DFT results

With HSE06, we obtain for the Cl_O defect in amorphous InGaZnO$_{4}$ (at an O site originally bonded to Ga at 1.93 Å, Zn at 1.95 Å, Ga at 1.97 Å, Fermi level at the conduction band minimum, against ½Cl2 and ½O2) (remark: a learned potential made the glass; not checked against measurements; one site in one model) a formation energy (charge +1) of 0.88 eV.

Calculations on Mo(CH3C(O)CC(CH3)O)(acac)2 adsorbed on Mo(110) (acac: acetylacetonate) with rev-vdW-DF2 (remark: this method missed its lab check; some starts fell apart, so it may be short-lived) yield a formation energy (against Mo(s), CH4(g), H2O(g) and H2(g)) of 9.11 eV.

Calculations on cyclo[C(CH3)CH2CH2CHCH] adsorbed on Rh(111) with RPBE//rev-vdW-DF2 (remark: the same calculation in rev-vdW-DF2 missed its lab check) yield a formation energy (against CH4(g) and H2(g)) of 6.41 eV.

With RPBE//rev-vdW-DF2, we obtain for CH3C(CH)O adsorbed on Ru(10-15) (remark: the same calculation in rev-vdW-DF2 missed its lab check) a formation energy (against CH4(g), H2O(g) and H2(g)) of 3.36 eV.